First-principles data

- non-crystalline InGaZnO4 formed by cooling at 270 kelvin per picosecond, In atom (bonded to 6 O; 3.82 Å from the defect) at an O vacancy holding one H (charge -1; as H on metal; the missing O was bonded to 2 In and 1 Ga; nearest metals In at 1.8 Å, Ga at 2.1 Å, In at 2.4 Å, In at 3.5 Å and Ga at 3.5 Å): HSE06 on r2SCAN geometries (remark: such values missed their lab check, which had only other elements; a learned potential made the glass; it may ionize in a larger cell; metals trap two of the electrons, and in HSE06 such forms are almost never as stable as charge +1) C_Q(¹¹⁵In) 239 MHz